We ran DFT-PBEsol on NaMgP [P63mc] and found that its formation energy is -0.4 eV per atom.
When PtNi3Si8 [Cmmm] is calculated with PET-OMat-S (machine-learned potential), the formation energy is -0.4 eV per atom.
We ran MACE-MPA-0 (machine-learned potential) on Pb4SnSe5 [R-3m] and found that its formation energy is -0.5 eV per atom.
When Ba2ZnBi2 [Ibam] is calculated with DFT-PBEsol, the formation energy is -0.8 eV per atom.
We ran SevenNet-l3i5 (machine-learned potential) on NaIn [Fd-3m] and found that its formation energy is -0.2 eV per atom.
We ran DFT (LDA) on PdCuAl4 [P4/mmm] (remark: doubtful: it includes the strain energy of another functional's geometry) and found that its formation energy is -0.3 eV per atom.
We ran DFT-PBEsol on Ti6IrAg [Pm-3] and found that its formation energy is -0.3 eV per atom.
When Mn6GaSnC2 [P4/mmm] is calculated with rSCAN (remark: doubtful: it includes the strain energy of another functional's geometry), the formation energy is 0.0 eV per atom.